DFT results

Crystal & Space group & Method & Result \\
\hline
Sr$_2$RhPd$_3$As$_4$ & P-4m2, No. 115 & r2SCAN & reflectance (450 nm) 33 %; reflectance (550 nm) 49 %; reflectance (633 nm) 57 %; reflectance (650 nm) 58 % \\
Ag$_3$PbCl$_8$ & Cm, No. 8 & r2SCAN+rVV10 & mean Bader basin volume (Ag) 17.9 Å³; mean Bader basin volume (Pb) 23.2 Å³; mean Bader basin volume (Cl) 27.9 Å³ \\
NaCoZrSe3 & P21/m & r2SCAN & mean electron effective mass 0.59 m_e \\
La$_3$Ag$_5$Zn$_6$ & Immm, No. 71 & r2SCAN & absorption of a small sphere in water (400 to 700 nm) 24 μm²/μm³; absorption of a small sphere in water (700 to 1350 nm) 4.2 μm²/μm³ \\